Crystal & Space group & System & Theory & Remark & Vertical optical emission energy, conduction band to defect, charge +1 before capture [eV] \\
\hline
monoclinic HfO2 & P21/c & Na on Hf's site, net spin 2 μB at charge +1 and 1 μB at charge 0 & HISS & the same atoms are lower as another defect; such values missed their lab check & 3.76 \\